PET-OMat-S (machine-learned potential) run on Al3 Ga4 P7 (space group R3m, no. 160), (0001) in-plane biaxial strain of +1% finished: energy difference ΔE with respect to the unstrained lattice = 2.330 meV atom⁻¹, mean in-plane stress σ∥ (positive = tensile) = 1.750 GPa
vdW-DF-C09 run on L12 TaIr3, (001) in-plane biaxial strain of +0.75% finished: lowest zone-centre optic mode frequency (negative when imaginary) = 123.3 cm-1